{"formula": "Lu4S5O (100) surface", "sg": "C2", "case": "film thickness 9.8 Å", "xc": "r²SCAN", "surface energy γ [J m⁻²]": 0.71}
{"formula": "WSiC2 (010) surface", "sg": "Pmn21", "case": "film thickness 19.9 Å", "xc": "PBE", "remark": "doubtful: the cells may differ in a second way, such as a distortion that only some of them made, so their differences needn't come from the stated change", "electronic density of states near the Fermi level (within about 0.2 eV) [states/eV per atom]": 0.656}
{"formula": "vanadium niobium oxide VNbO4", "sg": "I41md", "case": "(110) facet, film thickness 9.4 Å", "xc": "PBEsol", "surface energy γ [J m⁻²]": 1.02}
{"formula": "chalcopyrite CuAlS2", "case": "Ga_Al defect, substituted fraction x = 1/8", "xc": "LDA", "substitutional energy [eV]": 0.96}